Ta5Ge3 (space group I4/mcm) by r2SCAN → shear modulus 108 GPa, Young's modulus 277 GPa
CrWO4 (space group Cmmm) by r2SCAN → bulk modulus 246 GPa